At the LDA level, S substituting for N (next to 3 Mo and 3 Ti) in TiMo3N4 (P-3m1) (25% S) shows a N(E) within ~0.4 eV of E_F of 0.502 states/eV per atom.
At the r2SCAN level, PbNbO3 (Pm-3m) shows a N(E) within ~0.4 eV of E_F of 0.371 states/eV per atom, a G_H of 41.66 GPa, a Hill-averaged Young's modulus of 116.7 GPa, an elastic stiffness c11 of 346.2 GPa, an elastic stiffness c12 of 119.4 GPa and an elastic stiffness c44 of 18.01 GPa.